Simulation summary

tetragonal Ga3Au4La in P4/mmm by r2SCAN+SOC -> DOS within ~0.4 eV of E_F 0.410 states/eV per atom
monoclinic PdCaAs2 in P21/m, Ga-on-As substitution (4-fold site), 1-in-16 replacement by r2SCAN -> DOS within ~0.4 eV of E_F 0.337 states/eV per atom
tetragonal Al4Zn3PdCa2 in P-4m2, neutral Al-site vacancy (site 1 of 3), 30-atom supercell by PBEsol -> DOS within ~0.4 eV of E_F 0.490 states/eV per atom
Na3VF6 in P21/c by AK13 -> maximum site-projected spin moment 1.934 μB
wurtzite-stannite ZnAg2GeS4 by r2SCAN+SOC -> average electron effective mass 0.19 m₀
rhombohedral La4O in R-3m, S-on-O substitution, 1-in-7 replacement by PBEsol -> length of lattice vector a 7.295 Å, cell length c 8.958 Å, average distance from the dopant site to its 6 nearest neighbors 2.800 Å, relative change in volume per atom 3.915 %
monoclinic Al2In2N3P in Pm, C-on-N substitution (site 1 of 3), 1-in-12 replacement by r2SCAN+SOC -> DOS within ~0.4 eV of E_F 0.123 states/eV per atom
tetragonal NiRuY2 in P4/mmm, Ca-on-Y substitution, 1-in-16 replacement by HSE12s -> DOS within ~0.4 eV of E_F 0.318 states/eV per atom
orthorhombic AlB2PAs2 in Imm2, (100) slab, thickness t = 3.5 Å by HSE06 -> computed energy gap 2.25 eV
Gd2Ni8SiGe in Immm by PBEsol+SOC -> DOS within ~0.4 eV of E_F 0.643 states/eV per atom, maximum site-projected spin moment 6.753 μB, maximum absolute site-resolved orbital moment m_orb 0.041 μB
triclinic Zn4Cd2Mg2AsTe7 in P1, two dopants in close proximity by r2SCAN+D3(BJ) (remark: doubtful: it includes the strain energy of another functional's geometry) -> pair binding energy (negative = bound) -0.008 eV
trigonal Zn2PbSrO2S2 in P3m1, two-dimensional crystal, layer count 1 by LDA -> heat of formation -1.37 eV atom⁻¹
Pd12AgSn3 in P4/mmm, In substituting for Sn (site 1 of 2), 1 in 6 by PBEsol -> ΔE_sub 0.32 eV
orthorhombic NiRh2Cs2S4 in Fmmm by HSE06 -> net spin moment 0.22 Bohr magnetons per atom
tetragonal CuNiCo in P4mm, (110) slab, thickness t = 6.9 Å by HSE06 -> net spin moment 0.92 Bohr magnetons per atom
orthorhombic CuTa2O6 (copper(II) tantalate) in Immm, Al-on-Cu substitution (site 2 of 2), 1-in-4 replacement by PBEsol -> ΔE_sub -5.08 eV
FeSi-type ruthenium monosilicide in P213, Pt-on-Ru substitution, 1-in-16 replacement by HSE06 (remark: doubtful: a hybrid seldom loses a moment, so this one has probably kept a false state from its start) -> computed ε(lowest unoccupied) − ε(highest occupied) 0.000 eV, cell spin magnetic moment 0.000 μB, maximum site-projected spin moment 0.000 μB
tetragonal BiSnGa in I4mm by PBEsol+D3(BJ) (remark: doubtful: it includes the strain energy of another functional's geometry) -> heat of formation 0.01 eV atom⁻¹
GaB3N3P in P3m1, (11-20) surface, 4.3 Å film by rev-vdW-DF2 -> valence band maximum below the vacuum level 5.30 eV
triclinic Sn2PbS3 in P-1 by LDA -> computed largest energy gap near the Fermi level 0.878 eV, computed ε(lowest unoccupied) − ε(highest occupied) 0.878 eV
orthorhombic PdIr in Fddd by HSE06 -> computed energy gap 0.00 eV
monoclinic In2Sc3Te6 in C2/m, Bi-on-In substitution, 1-in-6 replacement by LDA (remark: doubtful: it includes the strain energy of another functional's geometry) -> ΔE_sub 0.79 eV
BaZrO3 in Imma, K substituting for Ba, 1 in 8 by r2SCAN (remark: doubtful: it includes the strain energy of another functional's geometry) -> ΔE_sub 4.58 eV
ordered Zr0.25Ti0.75Se2, neutral Zr on the Ti site in a sheet, 36-atom simulation cell, with respect to the elemental phases by r2SCAN+rVV10 (remark: doubtful: it includes the strain energy of another functional's geometry) -> formation energy E_f -0.77 eV